| Formula | Space group | Method | Remark | Highest Γ-point phonon frequency [cm-1] |
|---|---|---|---|---|
| Nb2Te3O11 | P21212 | r2SCAN | has imaginary modes; without LO-TO splitting | 932 |
| YAlTiO5 | Pbam | r2SCAN | without LO-TO splitting | 909 |
| MgSeO3 (magnesium selenite) | Pnma | r2SCAN | without LO-TO splitting | 795 |
| Ca2CrVO7 | Cm | r²SCAN+U | without LO-TO splitting | 923 |